Formula	Symmetry	Case	Method	Remark	Formation enthalpy [eV]
CsGeBrI2	P1, No. 1	Br_i×, 30-atom cell, from the pure elements	DFT (PBEsol)	doubtful	0.0
FeCoPdNi	P4mm, No. 99	V_Ni×, 32-atom cell, from the pure elements	DFT (r2SCAN)	doubtful: it includes the strain energy of another functional's geometry	1.5